[GGA-PBEsol] PbZn₃S₂Se₂ in Cmm2: mean electronic relative permittivity = 8.339, long-wavelength refractive index (mean over directions) = 2.888
[GGA-PBEsol] NaLi3Br4 in Pm-3m: mean electronic relative permittivity = 3.356, long-wavelength refractive index (mean over directions) = 1.832, birefringence (extraordinary less ordinary index) = 0.000
[GGA-PBEsol] In₂HfCl₂Br₄ in C2/m: mean electronic relative permittivity = 4.944, long-wavelength refractive index (mean over directions) = 2.223
[r²SCAN] Ba₄AsTe₂I in I4/mmm (remark: doubtful): mean electronic relative permittivity = 5.749, long-wavelength refractive index (mean over directions) = 2.398